antimony trioxide (Pccn, No. 56) by r2SCAN+rVV10 => density ρ 5.94 g/cc, energy above the convex hull of competing phases -35 meV/atom, cohesive energy (E_coh) 4.28 eV per atom [lab value: density 5.8292 g/cm³ (valentinite, 298 K, X-ray diffraction); Sb2O3 (phase not stated): cohesive energy 4.14 eV per atom (heats of formation)]
ordered Mg0.25Zn0.75Sb (P2_1, No. 4), temperature: 900, bands: hse06, carriers: holes, doping: 19 by AMSET without the carriers' screening of phonons (r2SCAN's bands fitted to HSE06's, with spin-orbit coupling) => (S²σ)_max for hole doping (AMSET, T = 900 K) 34.2 μW/(cm K²), peak thermoelectric power factor (PF) for holes along the most favorable axis calculated with AMSET at 900 K 38.3 μW/(cm K²), ratio of the maximum p-type power factor along the best axis to the worst-axis power factor at the same carrier concentration (AMSET, 900 K) 1.3, maximum p-type thermoelectric figure of merit at 900 K (assumed κL) 1.41